[PBEsol at r²SCAN's lattice] β-silicon nitride, C–Mg defect pair (C_{Si}–Mg_{Si}), charge state -1, C1 symmetry (remark: further local modes may be missing): d_min(C–N) at the defect = 1.321 Å
[r²SCAN+rVV10] α-cristobalite SiO2(101) with 4.9 Q³ silanols/nm², C atom (in C8H18MoN2; bonded to N and 3 C; one of 2 alike) of the adsorbed product of the step O-Mo(NtBu)2(NMe2)* + H → O-Mo(NtBu)2* + HNMe2 (earlier: Mo(NtBu)2(NMe2)2 binds at O-H and loses NMe2 as HNMe2), at a coverage of 0.61/nm² (remark: the product may have lower forms): C–N bond length = 1.45 Å, smallest bond length d(C–C) = 1.53 Å, upper end of the C–C bond-length range = 1.54 Å, height h above the top non-H atom of the adsorbate-free slab = 2.5 Å